Calculated properties

Formula & Space group & Method & Volume [Å³/atom] \\
\hline
LuSe2 & P21/c & vdW-DF-cx & 21.5 \\
ZnBe₄Te₅ & I4̄m2 & DFT-r2SCAN & 23.8 \\
CuNbW₂Te₆ & Cmc2₁ & DFT-r2SCAN & 25.0 \\
YBiV₂O₈ & I4̄ & DFT-r2SCAN & 12.2 \\